DFT results

r2SCAN+rVV10 shifted to the HSE06 gap gives C<sub>20</sub>H<sub>20</sub>N<sub>4</sub>O<sub>18</sub>Tb<sub>2</sub> (P-1) a refractive index at long wavelengths of 1.78, an electronic permittivity of 3.17, a refractive index at 589 nm of 1.82, a birefringence at long wavelengths of 0.345, a birefringence at 589 nm of 0.397 and a Abbe number of 24.